We ran RPA@r2SCAN on Co3MoNb3 (P6mm) and found that its formation energy referenced to the P6/mmm phases of Mo4Co3 and Nb4Co3 is -41.63 meV atom⁻¹.
When Co3Mo3Nb (P-6m2) is calculated with RPA@r2SCAN, the formation energy referenced to the P6/mmm phases of Mo4Co3 and Nb4Co3 is -28.16 meV atom⁻¹.